When Hg3S4Zn in Amm2, no. 38 (under an applied pressure of 2 GPa) is calculated with PET-OMat-S (machine-learned potential), the lowest zone-center optical phonon frequency (negative if imaginary) is 21.41 cm⁻¹.
When SSr in P6_3/mmc, no. 194 is calculated with r2SCAN (remark: without LO-TO splitting), the ω_max(Γ) is 253 cm⁻¹.
We ran r2SCAN on C4Nb3Si2Ti3 in P3m1, no. 156 and found that its DOS within ~0.4 eV of E_F is 0.361 states/eV per atom.
When BiInO2Y6 in Fm-3m, no. 225 (under uniaxial strain of +1% in the [110] direction) is calculated with SCAN, the computed VBM–CBM gap is 0.00 eV.
When AlCuPt2 in Fm-3m, no. 225 is calculated with optPBE-vdW, the formation energy from the elements is -0.66 eV/atom.
When TiCo2Al2 in I4/mmm (at 2 GPa) is calculated with HSE06 (remark: doubtful: it relaxed to a cell whose proportions differ from the given one's by over 8%), the DOS within ~0.2 eV of E_F is 0.434 states/eV per atom, the spin polarisation near the Fermi level is -17.56 % and the largest on-site spin moment is 1.844 μB.
We ran PBEsol on Sc2InAlN4 in Cmmm (remark: doubtful) and found that its static dielectric constant κ is 46.4.
When CdO4Y2 in Cmcm, no. 63 is calculated with r2SCAN (remark: doubtful), the hole effective mass (harmonic mean over directions) is 1.012 m_0.
We ran r²SCAN+D3(BJ)-ATM on Al4CO4 in Cmc2_1, no. 36 (-0.5% equibiaxial strain in (001)) (remark: without LO-TO splitting) and found that its ω_max(Γ) is 932 cm⁻¹.
We ran r2SCAN on HfO7Ta2 in Pa-3, no. 205 and found that its static dielectric constant κ is 8.4.
When FH2MgRb in P4/mmm, no. 123 is calculated with PBEsol, the static dielectric constant κ is 8.4.
When AlInS3 in R3c, no. 161 is calculated with PET-OMat-S (machine-learned potential), the formation energy from the elements is -0.74 eV/atom.
When Mg2Zn4S3Te3 in P3m1 is calculated with r2SCAN, the average volume per atom is 25.2 Å^3/atom.
We ran MACE-MPA-0 (machine-learned potential) on Ti4CoPd in P4/mmm and found that its lowest zone-center optical phonon frequency (negative if imaginary) is 94.45 cm⁻¹.
When GeSi in P2_1, no. 4 (under uniaxial strain of -1% in the [100] direction) is calculated with PBEsol, the static dielectric constant κ is 29.2.
When MgCN2 in P63/mmc (at 1.5 GPa) is calculated with PBEsol (remark: without LO-TO splitting), the ω_max(Γ) is 2291 cm⁻¹.